Calculated properties

According to RPBE//rev-vdW-DF2, adsorbed CH$_{2}$OH on Ru(10-15) bearing 1.2 preadsorbed 2,4-dimethylpentadienyl (dmpd) groups per nm² (1.69 nm² cell, dmpd: 2,4-dimethylpentadienyl) (remark: the same calculation in rev-vdW-DF2 missed its lab check on clean surfaces) has an energy of formation from CH$_{4}$(g), H$_{2}$O(g) and H$_{2}$(g) of 1.28 eV.
At the HSE06 level, interstitial H near the interface of SiO2 on GaN(1-100) (2.9 Å into the amorphous SiO2 from interface 2, bonded to 1 O at charge +1, bonded to 2 Ga at charge -1, Fermi level at the VBM of GaN, against H2 molecules) (remark: one site in one model; not checked against measurements) shows a defect formation energy in charge state 0 of 2.27 eV.
At the r²SCAN level, an interstitial O atom close to the interface between SiO$_{2}$ and 4H-SiC(11-20) (3.5 Å into the amorphous SiO2 from interface 1, bonded to 1 O + 1 Si at charge +1, bonded to 2 Si at charge -2, Fermi level at the VBM of 4H-SiC, against O2 molecules) (remark: one site in one model; the defect moves or rebonds away from this site; not checked against measurements) shows a defect formation energy in charge state -1 of 2.53 eV.
According to r²SCAN, an N vacancy near the Si$_{3}$N$_{4}$/polar-Al$_{0.25}$Ga$_{0.75}$N interfaces (1.5 Å into the amorphous Si3N4 from interface 1, the metal face, (0001), of Al0.25Ga0.75N against Si3N4, at a site bonded to 1 Ga + 2 Si, Fermi level at the VBM of Al0.25Ga0.75N, against N2 molecules) (remark: one site in one model; the defect moves or rebonds away from this site; not converged with the cell's size; not checked against measurements) has a defect formation energy in charge state +1 of 0.43 eV, a defect formation energy in charge state 0 of 2.50 eV and a defect formation energy in charge state -1 of 4.11 eV.